Simulation summary

With HSEsol, we obtain for a (110) slab of Tl2WCl4Br2 [C2/m] (t_film = 11.4 Å) (remark: doubtful) a computed band gap Eg of 0.20 eV.

With HSE06, we obtain for Sr2Pd2Au2As2BiSb [Imma] a computed band gap Eg of 0.00 eV.

With HSE06+D3(BJ), we obtain for Sb3Se4 [R-3m] a computed band gap Eg of 0.00 eV.

With HSE06, we obtain for a (10-11) slab of AlB2-type yttrium diboride [P6/mmm] (t_film = 15.9 Å) a computed band gap Eg of 0.00 eV. Experiment gives bulk YB2 (P6/mmm) a band gap of 0 eV (metallic, no gap).

With r2SCAN, we obtain for a (100) slab of LaY2In [I-4m2] (t_film = 7.1 Å) a computed band gap Eg of 0.00 eV.

With PBEsol, we obtain for Co2AgAl2 [I4/mmm] a computed band gap Eg of 0.00 eV.

Calculations on TaNbMnRu3 [I4/mmm] with PBEsol yield a computed band gap Eg of 0.00 eV.

Calculations on a thin film exposing the (10-10) face of Ba2LaAg6 (approximately 7 Å in thickness, {11-20}-oriented in the parent hexagonal frame, gold in place of the outermost silver) with HISS yield a computed band gap Eg of 0.00 eV.